DFT results

Si₄₂C₁₀O₆₄ model of amorphous silicon oxycarbide containing 9 at.% carbon and no hydrogen, reaction Si-C + HBr → Si-Br + H-C of one molecule with one Si-C bond, mean over 3 typical bonds
functional: PBE0-D3(BJ) on r2SCAN+rVV10 geometries
remark: the same calculation in r2SCAN+rVV10 missed its lab check on reaction energies; the glass is a bond-switching model
Δ_rE relative to the infinitely separated molecule and glass, negative if exoergic: 1.12 eV

*CH₃C(C)C(C)CH₂ → *CH₂C(C)C(C)CH₂ + *H on the Al/Ru-terminated RuAl(110) facet
functional: optB88-vdW//rev-vdW-DF2
remark: not checked against measurements
reaction energy at infinite separation of the adsorbed species: -0.08 eV

amorphous SiO_x (x = 1.75) in a supercell of composition Si₄₀O₇₀, reaction Si-O + HCl → Si-Cl + H-O of one molecule with one Si-O bond, at one 1.62 Å bond picked as typical, with the attacked Si bonded to 4 O, and the leaving O to 2 Si at an angle of 127° to the bond
functional: r2SCAN+rVV10
remark: this method missed its lab check on reaction energies; the glass is a bond-switching model
Δ_rE relative to the infinitely separated molecule and glass, negative if exoergic: 1.15 eV

Si0.5Ge0.5(100)-(2×1), with one F on each dimer atom, etch step (*Ge)(*Si)GeF2 + F2(g) → (*Ge)GeF3 + *SiF (F2 breaking the Ge-Si back bond; once the site has reacted with 1 F2), at the Ge that starts bonded to F at 1.72, F at 1.78, Si at 2.40 and Ge at 2.43 Å, whose 2.40 Å bond breaks, 1.22 nm² cell
functional: rev-vdW-DF2//r2SCAN+rVV10
remark: not checked against measurements; one random arrangement of the alloy
product energy relative to the separated reactants at the best site found: -6.43 eV

*SiF₂I₂ → *SiFI₂ + *F on the Si/Ti-terminated Ti₅Si₃(0001) facet
functional: rev-vdW-DF2
remark: not checked against measurements; the program warned about an electronic state; an adsorbate has partly split
reaction energy at infinite separation of the adsorbed species: -1.56 eV

Si₂N₂O (amorphous, surface groups per nm²: 1.7 NH₂, 3.4 OH, 3.4 NH), etch step (*NH)(*O)SiF2 + HF(g) → (*NH)SiF3 + *OH (HF breaking the Si-O back bond; once the site has reacted with 1 HF), at the Si that starts bonded to F at 1.58, F at 1.60, O at 1.62 and N at 1.68 Å, whose 1.62 Å bond breaks, 1.18 nm² cell
functional: r2SCAN+rVV10
remark: not checked against measurements; its edge-sharing tetrahedra may be unusually reactive; one patch of a glass that a learned potential made; one site of one small amorphous model; the surface is metastable, as it has a lower form
product energy relative to the separated reactants: -0.23 eV

the reaction H2* + Br* → HBr* + H* on Al-terminated D023-ZrAl3(110)
functional: optB88-vdW//rev-vdW-DF2
remark: not checked against measurements
reaction energy at infinite separation of the adsorbed species: 1.45 eV

GeSe glass, reaction Ge-Se + HCl → Ge-Cl + H-Se of one molecule with one Ge-Se bond, at one 2.43 Å bond picked as typical, with the attacked Ge bonded to 2 Se and 1 Ge, and the leaving Se to 2 Ge at an angle of 104° to the bond
functional: r2SCAN on r2SCAN+rVV10 geometries
remark: the same calculation in r2SCAN+rVV10 missed its lab check on reaction energies; a learned potential made the glass; the attacked bond doesn't fully break
Δ_rE relative to the infinitely separated molecule and glass, negative if exoergic: 0.88 eV

hydrogenated amorphous silicon carbonitride (SiCN:H) with 21% H (modelled as Si46N32C26H28), reaction Si-H + H2 → Si-H + H2 of one molecule with one Si-H bond, at one 1.46 Å bond picked for a low product, with the attacked Si bonded to 1 H, 2 N and 1 C, and the leaving H to 1 Si
functional: r2SCAN on r2SCAN+rVV10 geometries
remark: the same calculation in r2SCAN+rVV10 missed its lab check on reaction energies; the glass is a bond-switching model; this glass's gap and easiest reactions may be those of defects; an exchange, so it measures only a rearrangement of the glass
reaction energy (relative to the gas-phase molecule and pristine glass, by-product in the gas phase, negative if exothermic): 0.00 eV

reaction H2* → 2 H* on Si-terminated tetragonal WSi2(112) precovered with 12.1 Si per nm², 1.24 nm² cell
functional: optB88-vdW//rev-vdW-DF2
remark: not checked against measurements; the surface itself rearranges
reaction energy at infinite separation of the adsorbed species: -0.48 eV

MoOBr₄(a) → MoBr₄(a) + O(a) on the Si-terminated (110) face of Mo₅Si₃
functional: rev-vdW-DF2
remark: this method puts whole depositions too far uphill
reaction energy at infinite separation of the adsorbed species: -0.28 eV

*CH₂CC(O)O + *O → *CHCC(O)O + *OH on Ir(100)
functional: optB88-vdW//rev-vdW-DF2
remark: not checked against measurements
reaction energy at infinite separation of the adsorbed species: -0.15 eV

the reaction AlH(iPr-amd)* → AlH* + iPr-amd* on Al/Cu-terminated θ-CuAl2(101), iPr-amd: N,N'-diisopropylacetamidinate
functional: r2SCAN+rVV10//rev-vdW-DF2
remark: this method puts whole depositions too far uphill
reaction energy at infinite separation of the adsorbed species: 0.32 eV

Ru(10-10) with 1.1 F per nm² on its terrace, etch step *RuO + *F → RuOF(g) (the Ru is an adatom, and takes F from the terrace), 0.92 nm² cell
functional: RPBE//r2SCAN+rVV10
remark: not checked against measurements; its electronic state is in doubt; r2SCAN+rVV10's magnetism here may be an artefact
ΔE_reaction (product adsorbed, most stable form found): -0.32 eV

reaction Hf(N(CH3)2)3(NH)* → Hf(N(CH3)2)2(NH)* + N(CH3)2* on Hf/N-terminated HfN(100)
functional: r2SCAN+rVV10//rev-vdW-DF2
remark: this method puts whole depositions too far uphill
reaction energy at infinite separation of the adsorbed species: 0.40 eV

(2×1) Si(100) with F on every dimer atom, one each, etch step (*Ge)(*Si)(*SiF)SiF + F(g) → Si-F-Si, with the radical bridging the two atoms whose bond has parted (F• breaking the Si-Si dimer bond; Ge in place of one of the site's Si neighbours), 1.18 nm² cell
functional: HSE06-D3(BJ)//r2SCAN+rVV10
remark: not checked against measurements; the product isn't quite the equation's
lowest reaction energy found among the sites, separated reactants to product: -3.84 eV

elementary step CH₃CH₂I* → C₂H₅* + I* on CH₂CHCH₂-covered Rh(111) with 3.0 preadsorbed CH₂CHCH₂ per nm², 1.01 nm² cell
functional: r2SCAN+rVV10//rev-vdW-DF2
remark: not checked against measurements; the slab's lower magnetic state isn't used
reaction energy at infinite separation of the adsorbed species: -1.60 eV

HCOOH* → HCO* + OH* on C₆H₆/Mo(110) (C₆H₆ precoverage = 1.7 nm⁻²), 1.75 nm² cell
functional: rev-vdW-DF2
remark: not checked against measurements
reaction energy at infinite separation of the adsorbed species: -1.42 eV

Co(CH₃NC(CH₃)NCH₂)* → Co* + CH₃NC(CH₃)NCH₂* on Co/Si-terminated CoSi₂(110)
functional: r2SCAN+rVV10//rev-vdW-DF2
remark: this method puts whole depositions too far uphill
reaction energy at infinite separation of the adsorbed species: -0.72 eV

the reaction SiCl2F2* → SiClF2* + Cl* on Ni/Si-terminated NiSi(010) (axes b < a < c)
functional: r2SCAN+rVV10//rev-vdW-DF2
remark: not checked against measurements
reaction energy at infinite separation of the adsorbed species: -1.25 eV

hydroxyl-terminated α-Al₂O₃(0001), 15.3 bridging OH per nm², reaction O-H* + Ir(acac)3 → O-Ir(acac)2* + Hacac (first ligand exchange), 1.37 nm² cell
functional: HSE06-D3(BJ)//r2SCAN+rVV10
remark: not checked against measurements; a structure isn't fully relaxed
overall reaction energy at the best site found, separated reactants to separated products: 0.04 eV

Ta(NH₂)I₄* → TaI₄* + NH₂* on the N-terminated ε-TaN(101̄1) surface
functional: RPBE//rev-vdW-DF2
remark: this method puts whole depositions too far uphill
reaction energy at infinite separation of the adsorbed species: -0.57 eV

F-transfer step from adsorbed SiFCH₃ to the Pt(111) surface, SiFCH₃* → SiCH₃* + F*
functional: rev-vdW-DF2
remark: not checked against measurements
reaction energy at infinite separation of the adsorbed species: 1.54 eV

reaction Al(EtCp)(CH3)2* → Al(EtCp)(CH3)* + CH3* on Al-terminated Ni2Al3(10-11)
functional: optB88-vdW//rev-vdW-DF2
remark: this method puts whole depositions too far uphill; an adsorbate's ring lies on the surface, and has nearly left its metal
reaction energy at infinite separation of the adsorbed species: -0.22 eV

AlClI(a) → AlI(a) + Cl(a) on the Al-terminated (100) face of NiAl
functional: rev-vdW-DF2
remark: this method puts whole depositions too far uphill
reaction energy at infinite separation of the adsorbed species: -0.48 eV

AlHCl(ads) → AlCl(ads) + H(ads) on Al/Cu-terminated η2-CuAl(001) in the b < c < a axis setting
functional: rev-vdW-DF2
remark: this method puts whole depositions too far uphill
reaction energy at infinite separation of the adsorbed species: 0.19 eV

reaction Hf(N(CH3)2)4* → Hf(CH3NCH2)(N(CH3)2)3* + H* on Si-terminated HfSi(210) (axes b < c < a)
functional: optB88-vdW//rev-vdW-DF2
remark: this method puts whole depositions too far uphill
reaction energy at infinite separation of the adsorbed species: -0.14 eV

4H-SiC(0001) surface with each topmost Si atom terminated by one H atom, etch step (*C)Si(OH)3 + H2O(g) → *CH + Si(OH)4(g) (H2O breaking the last Si-C back bond; once the site has reacted with 2 H2O), 0.98 nm² cell
functional: rev-vdW-DF2//r2SCAN+rVV10
remark: not checked against measurements; may include the relief of strain in an etched pit; on the hexagonally stacked one of this polytype's two terraces
relative energy of the separated products (separated reactants = 0): -2.75 eV
energy of reaction from infinitely separated reactants to surface-bound products prior to desorption: -3.26 eV
desorption energy of the gas-phase product: 0.50 eV

Mo(NH₃)(PF₃)₃* dissociation to Mo(NH₂)(PF₃)₃* and H* on the Mo/N termination of β-Mo₂N(001)
functional: RPBE//rev-vdW-DF2
remark: this method puts whole depositions too far uphill
reaction energy at infinite separation of the adsorbed species: -1.12 eV

a-Si₃N₄ (NH₂ areal density = 4.3 nm⁻², NH areal density = 4.3 nm⁻²), etch step (*N)2(*NH)Si(NH2) + HF(g) + H2O(g) → (*N)2SiF(NH2)···*NH2 + H2O(g) (HF adding across the Si-N back bond (to *NH), with H2O as the proton's relay), at the Si that starts bonded to N at 1.71, N at 1.71, N at 1.81 and N at 1.85 Å, 1.16 nm² cell
functional: r2SCAN+rVV10
remark: not checked against measurements; its edge-sharing tetrahedra may be unusually reactive; one patch of a glass that a learned potential made; one site of one small amorphous model; other bonds change too; the surface is metastable, as it has a lower form
relative energy of the separated products (separated reactants = 0): -2.88 eV

the reaction MoF6* + SiI3* → MoF5* + SiFI3* on Si-terminated hexagonal MoSi2(10-11)
functional: optB88-vdW//rev-vdW-DF2
remark: this method puts whole depositions too far uphill; the surface itself rearranges; an adsorbate has partly split
reaction energy at infinite separation of the adsorbed species: 0.00 eV

SnO₂ glass, reaction Sn-O + HBr → Sn-Br + H-O of one molecule with one Sn-O bond, at one 2.17 Å bond picked as typical, with the attacked Sn bonded to 6 O, and the leaving O to 3 Sn at angles of 101° and 106° to the bond
functional: PBE0-D3(BJ) on r2SCAN+rVV10 geometries
remark: the same calculation in r2SCAN+rVV10 missed its lab check on reaction energies; a learned potential made the glass; other bonds change too; the search is unsure in glasses with a metal; the molecule falls apart with no barrier
Δ_rE relative to the infinitely separated molecule and glass, negative if exoergic: 0.94 eV